Crystal & Space group & System & Functional & DOS near E$_F$ (about ±0.4 eV) [states/eV per atom] & Spin polarization near E$_F$ [%] & Maximum atom-resolved spin moment [Bohr magnetons] \\
\hline
VRh$_2$Ga & #139 & Ag incorporated on the Rh sublattice (Ag$_\text{Rh}$), site fraction 1/16 & r2SCAN+rVV10 & 0.611 & 41.97 & 0.886 \\